{"formula": "MoO2NCl* on the Mo/N-terminated β-Mo2N(001) surface", "xc": "RPBE//rev-vdW-DF2", "remark": "the same calculation in rev-vdW-DF2 missed its lab check", "ΔE_f (vs. Mo(s), HCl(g), NH3(g), H2O(g), H2(g)) [eV]": -2.30}
{"formula": "COOH adsorbed on ethylbenzene-precovered Ru(0001) (1.3 PhEt/nm²)", "case": "1.59 nm² cell, PhEt: ethylbenzene", "xc": "rev-vdW-DF2", "remark": "this method missed its lab check on clean surfaces", "formation energy referenced to gas-phase H2O, CH4 and H2 [eV]": 0.74}
{"formula": "SiHF2 adsorbed on Si/Ti-terminated C54-TiSi2(131) (axes a < b < c)", "xc": "optB88-vdW//rev-vdW-DF2", "remark": "the same calculation in rev-vdW-DF2 missed its lab check", "formation energy referenced to gas-phase HF, SiH4 and H2 [eV]": -4.01}
{"formula": "Ir(acac) adsorbed on Ir(211)", "case": "acac: acetylacetonate", "xc": "rev-vdW-DF2", "remark": "this method missed its lab check", "formation energy w.r.t. Ir(s) + CH4(g) + H2O(g) + H2(g) [eV]": 3.86}
{"formula": "Nb(N(CH3)2)2 adsorbed on NbSi2(10-12) terminated by a plane of Si atoms", "xc": "optB88-vdW//rev-vdW-DF2", "remark": "the same calculation in rev-vdW-DF2 missed its lab check", "formation energy w.r.t. Nb(s) + CH4(g) + NH3(g) + H2(g) [eV]": 1.31}
{"formula": "H_i near the m-HfO2(001)/a-SiO2 interface", "case": "0.6 Å into the monoclinic HfO2 from interface 2, bonded to 1 O at charge +2, bonded to 1 Hf + 1 Si at charge -1, Fermi level at the VBM of monoclinic HfO2, against H2 molecules", "xc": "DFT-r2SCAN", "remark": "one site in one model; not checked against measurements", "ΔH_f (q = +2) [eV]": -1.14}
{"formula": "nitrogen incorporated in place of oxygen in an amorphous InGaZnO4 network quenched at 3 kelvin per picosecond", "case": "Fermi level at E_c, reference states 1/2 N2 and 1/2 O2, first shell of the O site before defect formation: Ga 1.88 Å, Zn 2.02 Å, Zn 2.10 Å, In 2.29 Å", "xc": "DFT-r2SCAN", "remark": "a learned potential made the glass; not checked against measurements, and a related check on crystals missed; one site in one model", "charged-state formation energy (q = -1) [eV]": 3.96}
{"formula": "O vacancy near the SiO2/4H-SiC(1-100) interface", "case": "2.6 Å into the amorphous SiO2 from interface 2, at a site bonded to 2 Si, Fermi level at the VBM of 4H-SiC, against O2 molecules", "xc": "HISS", "remark": "one site in one model; not checked against measurements", "ΔH_f (q = +2) [eV]": 4.80, "ΔH_f (q = +1) [eV]": 5.66, "ΔH_f (q = 0) [eV]": 5.77}
{"formula": "adsorbed WHO2Cl on W(110)", "xc": "optB88-vdW//rev-vdW-DF2", "remark": "the same calculation in rev-vdW-DF2 missed its lab check; some starts fell apart, so it may be short-lived", "formation energy w.r.t. W(s) + HCl(g) + H2O(g) + H2(g) [eV]": -4.08}
{"formula": "cyclo[CCHCHCHCH] adsorbed on Si-terminated CoSi2(111) precovered with 2.0 Co(Cp) per nm²", "case": "cell cross-section 1.49 nm^2", "xc": "rev-vdW-DF2", "remark": "this method missed its lab check on clean surfaces", "formation energy ΔE_f with respect to gaseous CH4 and H2 [eV]": 5.75}
{"formula": "Rh(cyclo[C(CHCH3)CHCHCHCH])(cod) adsorbed on Rh(111)", "case": "cod: 1,5-cyclooctadiene", "xc": "RPBE//rev-vdW-DF2", "remark": "the same calculation in rev-vdW-DF2 missed its lab check; some starts fell apart, so it may be short-lived", "formation energy, ΔE_form, using solid Rh, CH4 gas and H2 gas as references [eV]": 17.54}
{"formula": "an O vacancy near the interface of HfO2/SiO2 on Si(001)", "case": "0.5 Å into the amorphous SiO2 from interface 2, the first interface of SiO2 with HfO2, at a site bonded to 2 Hf + 1 Si, Fermi level at the VBM of Si, against O2 molecules", "xc": "DFT-HSE06", "remark": "one site in one model; not checked against measurements", "ΔH_f (q = 0) [eV]": 5.56}
{"formula": "Rh(CH3CH(CH2)CH3) adspecies on (110)-oriented RhAl ending in a mixed Al/Rh layer", "xc": "RPBE//rev-vdW-DF2", "remark": "the same calculation in rev-vdW-DF2 missed its lab check", "formation energy, ΔE_form, using solid Rh, CH4 gas and H2 gas as references [eV]": 3.83}
{"formula": "cyclo[CH(SiCl)CHCHCHCH](ads) on Mo3Si(110), Si-terminated", "xc": "r2SCAN+rVV10//rev-vdW-DF2", "remark": "the same calculation in rev-vdW-DF2 missed its lab check", "formation energy w.r.t. HCl(g) + SiH4(g) + CH4(g) + H2(g) [eV]": 4.26}
{"formula": "Co(CH3C(CH2)CH3)(tmeda)Cl adsorbed on Al/Co-terminated CoAl(110)", "case": "tmeda: tetramethylethylenediamine", "xc": "r2SCAN+rVV10//rev-vdW-DF2", "remark": "the same calculation in rev-vdW-DF2 missed its lab check; a bond is so stretched that an adsorbate may be little more than its pieces; the energy of spin polarization is rev-vdW-DF2's; the slab's lower magnetic state isn't used", "ΔE_f (vs. Co(s), CH4(g), NH3(g), HCl(g), H2(g)) [eV]": 7.76}
{"formula": "atomic H adsorbed on Al/Ni-terminated NiAl(110) precovered with 3.2 I per nm²", "case": "0.94 nm² cell", "xc": "optB88-vdW//rev-vdW-DF2", "remark": "the same calculation in rev-vdW-DF2 missed its lab check on clean surfaces", "E_form (ref. H2(g)) [eV]": -0.25, "change in adsorption energy relative to the clean surface (positive = weaker binding) [eV]": 0.00}
{"formula": "N_O in amorphous In-Ga-Zn-O (In:Ga:Zn = 10:1:1)", "case": "O site, originally CN = 3 with r(O–In) = 2.01, 2.12, 2.14 Å, E_C − E_F = 0, w.r.t. ½N2 and ½O2", "xc": "HISS", "remark": "a learned potential made the glass; not checked against measurements, and a related check on crystals missed; one site in one model", "charged-state formation energy (q = +1) [eV]": 5.95, "charged-state formation energy (q = -1) [eV]": 4.27}
{"formula": "Mo(cyclo[C(CHCH3)CHCHCHCHCH])(ads) on molybdenum (111)", "xc": "RPBE//rev-vdW-DF2", "remark": "the same calculation in rev-vdW-DF2 missed its lab check", "formation energy, ΔE_form, using solid Mo, CH4 gas and H2 gas as references [eV]": 7.90}
{"formula": "atomic P adsorbed on Al-terminated Al3Ti(110)", "xc": "rev-vdW-DF2", "remark": "this method missed its lab check", "formation energy ΔE_f with respect to gaseous PH3 and H2 [eV]": -0.99}
{"formula": "atomic Si adsorbed on Al/Sc-terminated Al3Sc(111)", "xc": "optB88-vdW//rev-vdW-DF2", "remark": "the same calculation in rev-vdW-DF2 missed its lab check", "formation energy ΔE_f with respect to gaseous SiH4 and H2 [eV]": -0.32}
{"formula": "Ta(NH3)I adsorbed on the N termination of epsilon-TaN(10-11)", "xc": "rev-vdW-DF2", "remark": "this method missed its lab check", "formation energy w.r.t. Ta(s) + HI(g) + NH3(g) + H2(g) [eV]": -2.76}
{"formula": "N_O in amorphous In-Ga-Zn-O (In:Ga:Zn = 1:1:2)", "case": "nearest neighbors of the original O atom: Zn (1.98 Å), In (2.11 Å), Zn (2.13 Å), In (2.21 Å), E_F = E_C, vs. ½N2 and ½O2", "xc": "HISS", "remark": "a learned potential made the glass; not checked against measurements, and a related check on crystals missed; one site in one model", "charged-state formation energy (q = +1) [eV]": 6.24, "charged-state formation energy (q = -1) [eV]": 3.60}
{"formula": "O vacancy in the near-interface region of a SiO2/Si3N4 heterostructure", "case": "4.1 Å from interface 2 in a-SiO2, coordinated by 2 Si, E_F at the a-Si3N4 VBM, chemical potential referenced to O2 molecules", "xc": "HISS", "remark": "one site in one model; not converged with the cell's size; not checked against measurements", "ΔH_f (q = +2) [eV]": 2.46, "ΔH_f (q = -1) [eV]": 9.21}
{"formula": "near-interface hydrogen interstitial in HfO2/SiO2/strained Si0.75Ge0.25(001) (lattice-matched in plane to Si)", "case": "0.7 Å into the amorphous SiO2 from interface 4, the lower (001) face of Si0.75Ge0.25 against SiO2, bonded to 1 O at charge +1, bonded to 1 Si at charge -1, Fermi level at the VBM of Si0.75Ge0.25, against H2 molecules", "xc": "DFT-r2SCAN", "remark": "one site in one model; not converged with the cell's size; its depth differs with its charge; not checked against measurements", "ΔH_f (q = -1) [eV]": 0.28}